Computed values

| Crystal | System | Functional | Remark | Result |
|---|---|---|---|---|
| F-terminated Si(100)-(2×1) (one F per dimer atom) | etch step (*Si)2(*SiF)SiF + HF(g) → (*Si)(*SiF)SiF2 + *SiH (HF breaking the Si-Si back bond; doped with P; P in place of a subsurface Si, two bonds from the site), simulation box with 1.18 nm² in-plane area | HSE06-D3(BJ)//r2SCAN+rVV10 | a state is metallic, and so sensitive to the k-mesh; its electronic state is in doubt; its k-points omit Γ, so the gap may be too wide | calculated gap of the thin slab with its surface states (before the step) 0.00 eV; calculated gap of the thin slab with its surface states (at the transition state) 0.00 eV |
| low-quartz SiO<sub>2</sub> (0001) surface capped with F at 9.7 atoms per nm² | etch step (*O)2SiF2 + FNO(g) → (*O)SiF3 + *ONO (FNO breaking the Si-O back bond), simulation box with 1.44 nm² in-plane area | HSE06-D3(BJ)//r2SCAN+rVV10 | one edge is a state of the slab's back | calculated gap of the thin slab with its surface states (before the step) 7.75 eV; highest occupied level of the slab (before the step, relative to vacuum) -10.33 eV; lowest unoccupied level of the slab (before the step, relative to vacuum) -2.58 eV; calculated gap of the thin slab with its surface states (with the products adsorbed) 4.93 eV |